Simulation summary

transition-state theory with Eckart tunneling on r²SCAN-D4//ωB97X-D3(BJ) gives the gas-phase ligand exchange WO2Cl2 + AlH(CH3)2 → WH(O)2Cl + Al(CH3)2Cl (remark: not checked against measurements; in ωB97M-V at 300 °C it's limited by collisions, so only an upper bound; overstated, as the saddle lies below the reactants) a decadic logarithm of the reaction rate constant in cm³ per molecule per second at 100 °C in the high-pressure limit of -9.5, a decadic logarithm of the reaction rate constant in cm³ per molecule per second at 200 °C in the high-pressure limit of -9.5, a decadic logarithm of the reaction rate constant in cm³ per molecule per second at 300 °C in the high-pressure limit of -9.6 and a decadic logarithm of the reaction rate constant in cm³ per molecule per second at 400 °C in the high-pressure limit of -10.1.
ωB97M-V/C-PCM//B3LYP-D4 gives the oxidation of the Ge–Si bond in Ge(OH)3-SiH3 (a cluster model of SiGe) by aqueous H2O2 in the presence of NH3 (multi-step oxidation pathway, 3 extra explicit waters, 1 mol L⁻¹ pre-associated etchant) (remark: this method missed its lab check) a complexation free energy at 25 °C (reactant complex minus separated reactants) of 19.2 kJ mol⁻¹, a ΔG‡(TS1) vs. separated reactants (Si–O formation, 25 °C) of 38.7 kJ mol⁻¹, a Gibbs free energy of the first intermediate (bond intact) relative to the separated reactants at 25 °C of 23.1 kJ mol⁻¹, a ΔG(separated reactants → intermediate 2) at 25 °C (bond cleavage with no replacement) of -35.7 kJ mol⁻¹, a Gibbs energy of the third transition state relative to the separated reactants (Ge-O forms, O-O breaks and 2 H transfers, 25 °C) of 30.5 kJ/mol and a Gibbs free energy change from the separated reactants to the product complex at 25 °C of -439.2 kJ mol⁻¹.
ωB97M-V//ωB97X-D3(BJ) predicts that gaseous GeOI (name: iodooxogermanium) (remark: spin-contaminated) has an I 5p weight in the hole orbital created by vertical ionization of 47 %, a Ge 4s weight in the hole orbital created by vertical ionization of 22 %, a Ge 4p weight in the hole orbital created by vertical ionization of 16 % and an O 2p weight in the hole orbital created by vertical ionization of 11 %.
r²SCAN predicts that the V_Si–B complex in trimolybdenum silicide (Mo3Si) in Pm-3n (B uptake from B2H6 with H2 evolution, at a site bordered by 12 Mo, counting the cost of creating the vacancy by moving one Si to its elemental phase) (remark: not checked against measurements) has a heat of solution without zero-point correction of 2.03 eV and a ZPE-corrected solution energy of 1.63 eV.